{"compound": "glassy Nb₂O₅", "system": "one Ne atom, transition state with closest guest–host pair Ne···O at 2.35 Å, in one cell's bottleneck, bounded by a ring of 7 Nb plus 7 O and centred 1.17 Å from the nearest atom of the glass without the guest", "method": "r2SCAN+rVV10", "remark": "a learned potential made the glass; bonds of the glass change; the top is approximate, as no saddle converged", "harmonic wavenumber of the guest with the glass held still (highest mode) [cm-1]": 290, "harmonic wavenumber of the guest with the glass held still (2nd highest mode) [cm-1]": 120}